DFT results

formula & space group & case & functional & remark & result \\
\hline
ordered WS$_{0.75}$Te$_{1.25}$ & Pm, no. 6 & uniaxial strain ε = +1% along [010] & r2SCAN+D3(BJ) & - & largest W–ligand distance in the first coordination shell 2.839 angstrom; mean ε$_{trans}$ -0.277 % \\
NbWSi$_4$ & C2/m, no. 12 & uniaxial strain ε = +1.5% along [010] & DFT (PBE) & - & largest W–ligand distance in the first coordination shell 2.679 angstrom; mean ε$_{trans}$ -0.392 % \\
WMoGeSi$_3$ & Pm, no. 6 & (001) plane strained biaxially by -1% & DFT (PBEsol) & - & largest W–ligand distance in the first coordination shell 2.734 angstrom; strain perpendicular to the (001) plane 0.432 % \\
W2GeSi3 & C2/m & +1.5% uniaxial strain along [100] & DFT (PBEsol) & - & largest W–ligand distance in the first coordination shell 2.692 angstrom; mean ε$_{trans}$ -0.245 % \\
CuGaW$_2$O$_8$ & C2/c, no. 15 & (100) plane strained biaxially by +2% & DFT (r2SCAN) & - & largest W–ligand distance in the first coordination shell 2.200 angstrom; strain perpendicular to the (100) plane -1.901 % \\
ordered W$_{0.5}$Mo$_{0.5}$ & C2/m, no. 12 & uniaxial strain ε = +1.5% along [010] & DFT (PBEsol) & - & largest W–ligand distance in the first coordination shell 2.749 angstrom; mean ε$_{trans}$ -0.435 % \\
W$_2$Mo$_2$Ge$_3$Si$_5$ & Pm, no. 6 & uniaxial strain ε = +3% along [010] & DFT (PBEsol) & - & largest W–ligand distance in the first coordination shell 2.709 angstrom; mean ε$_{trans}$ -0.390 % \\
W$_3$MoSe$_6$Te$_2$ & Pmm2, no. 25 & - & PBE+D3(BJ) & - & largest W–ligand distance in the first coordination shell 2.712 angstrom \\
W$_3$SnSe$_5$Te$_3$ & Pm, no. 6 & uniaxial strain ε = -1.5% along [010] & PBE+D3(BJ) & - & largest W–ligand distance in the first coordination shell 2.766 angstrom; mean ε$_{trans}$ 0.330 % \\
ReMo2WSe8 & #25 & -2% (010) biaxial strain & PBE+D3(BJ) & - & largest W–ligand distance in the first coordination shell 2.519 angstrom; strain perpendicular to the (010) plane 1.016 % \\
WTaCN & Pm, no. 6 & (001) plane strained biaxially by +1.5% & DFT (r2SCAN) & - & largest W–ligand distance in the first coordination shell 2.292 angstrom; strain perpendicular to the (001) plane -0.665 % \\
NbWS4 & Cm & +1.6% uniaxial strain along [001] & PBE+D3(BJ) & - & largest W–ligand distance in the first coordination shell 2.422 angstrom; mean ε$_{trans}$ -0.271 % \\
W$_2$MoSi$_6$ & C222, no. 21 & (001) plane strained biaxially by +1.6% & DFT (PBE) & - & largest W–ligand distance in the first coordination shell 2.729 angstrom; strain perpendicular to the (001) plane -1.004 % \\
WGeSi & Cmcm & +0.8% uniaxial strain along [100] & DFT-LDA & - & largest W–ligand distance in the first coordination shell 2.706 angstrom; mean ε$_{trans}$ -0.111 % \\
ordered W$_{0.25}$Mo$_{0.75}$S$_2$ & Pmm2, no. 25 & (010) plane strained biaxially by +2% & PBE+D3(BJ) & - & largest W–ligand distance in the first coordination shell 2.418 angstrom; strain perpendicular to the (010) plane -0.661 % \\
WTiSi2 & Pmc21 & +2% uniaxial strain along [001] & DFT (PBEsol) & - & largest W–ligand distance in the first coordination shell 2.613 angstrom; mean ε$_{trans}$ -0.694 % \\
HfWO5 & Pm & -2% biaxial strain in the (010) plane & DFT (PBEsol) & doubtful & largest W–ligand distance in the first coordination shell 2.013 angstrom \\
Re$_2$WTiTe$_8$ & Pm, no. 6 & pressurized to 1.5 GPa & PBE+D3(BJ) & - & largest W–ligand distance in the first coordination shell 2.884 angstrom; (V − V$_0$)/V$_0$ -2.746 % \\
huanzalaite (MgWO$_4$) & - & (100) plane strained biaxially by +1.6% & DFT (PBEsol) & - & largest W–ligand distance in the first coordination shell 2.131 angstrom; strain perpendicular to the (100) plane -1.452 % \\
NbW2CN2 & Cm & -0.75% biaxial strain in the (001) plane & DFT (PBEsol) & - & largest W–ligand distance in the first coordination shell 2.230 angstrom; strain perpendicular to the (001) plane 0.514 % \\
TaWS$_2$Te$_2$ & Cm, no. 8 & uniaxial strain ε = +1% along [010] & r2SCAN+D3(BJ) & - & largest W–ligand distance in the first coordination shell 2.736 angstrom; mean ε$_{trans}$ -0.184 % \\
ordered W$_{0.5}$Mo$_{0.5}$Si$_2$ & C2/m, no. 12 & (001) plane strained biaxially by -1% & DFT (PBEsol) & - & largest W–ligand distance in the first coordination shell 2.601 angstrom; strain perpendicular to the (001) plane 0.487 % \\
WO2F2 & Pmc21 & -2% biaxial strain in the (100) plane & rev-vdW-DF2 & doubtful & largest W–ligand distance in the first coordination shell 2.034 angstrom \\
IrWO$_5$ & Amm2, no. 38 & (001) plane strained biaxially by -0.8% & DFT (PBE) & - & largest W–ligand distance in the first coordination shell 2.062 angstrom; strain perpendicular to the (001) plane 0.323 % \\
ordered W$_{0.25}$Mo$_{0.75}$O$_3$ & Pm, no. 6 & (001) plane strained biaxially by -0.75% & rev-vdW-DF2 & - & largest W–ligand distance in the first coordination shell 2.038 angstrom; strain perpendicular to the (001) plane 1.282 % \\
ordered WSe$_{1.25}$S$_{0.75}$ & Cm, no. 8 & (100) plane strained biaxially by -2.4% & PBE+D3(BJ) & - & largest W–ligand distance in the first coordination shell 2.527 angstrom; strain perpendicular to the (100) plane 0.893 % \\
ordered W$_{0.5}$Mo$_{0.5}$C & Pmm2, no. 25 & uniaxial strain ε = +1.6% along [010] & DFT (r2SCAN) & - & largest W–ligand distance in the first coordination shell 2.207 angstrom; mean ε$_{trans}$ -0.349 % \\
ordered W$_{0.5}$Mo$_{0.5}$Pt & Pm, no. 6 & uniaxial strain ε = +3% along [001] & DFT (r2SCAN) & - & largest W–ligand distance in the first coordination shell 2.978 angstrom; mean ε$_{trans}$ -0.936 % \\
WMoC & Pnc2, no. 30 & uniaxial strain ε = +2% along [100] & DFT (r2SCAN) & - & largest W–ligand distance in the first coordination shell 2.130 angstrom; mean ε$_{trans}$ -0.555 % \\
NbWCN & Pmma, no. 51 & (001) plane strained biaxially by -1.5% & DFT (r2SCAN) & - & largest W–ligand distance in the first coordination shell 2.204 angstrom; strain perpendicular to the (001) plane 0.879 % \\
ordered W$_{0.5}$Mo$_{0.5}$N & C2/m, no. 12 & uniaxial strain ε = +1% along [010] & DFT (PBE) & - & largest W–ligand distance in the first coordination shell 2.196 angstrom; mean ε$_{trans}$ -0.243 % \\
TiWO$_5$ & Cc, no. 9 & (100) plane strained biaxially by +1.6% & DFT (PBE) & - & largest W–ligand distance in the first coordination shell 2.220 angstrom; strain perpendicular to the (100) plane -0.741 % \\